At the PBE+D3 level, orthorhombic Ga3PAs2 in No. 44 (applied [010]–[100] shear of +3.38%) shows an energy relative to the unstrained cell of 2.421 meV/atom and a shear stress of 1.017 GPa.
According to DFT (PBEsol), cubic TiSrO3 in No. 221 ((001) biaxial strain, ε = +0.8%) has an energy relative to the unstrained cell of 1.700 meV/atom and a mean in-plane stress, positive in tension of 2.966 GPa.